Crystal & Symmetry & Case & Functional & Specific surface energy [J m⁻²] \\
\hline
orthorhombic iron rhodium silicide (FeRh$_4$Si$_2$) & Pnma, orthorhombic & (001) surface plane & r2SCAN & 2.09 \\
ErNiSn & Pnma & (101) surface, no spin & r2SCAN & 1.19 \\
Mn3Al10 & P63/mmc & (10-13) surface & r2SCAN & 1.47 \\
tetragonal Ir$_2$TaGa intermetallic & P4/mmm, tetragonal & (103) surface plane & r2SCAN & 2.19 \\